Simulation summary

- Ba2MgAu (P4/mmm), (110) surface, 8.5 Å film: rev-vdW-DF2 work function 2.71 eV
- UAl3 (uranium trialuminide) (Pm-3m), (111) facet, 9.7 Å thick film: MS-PBEl (remark: not the ground state; doubtful) work function 3.51 eV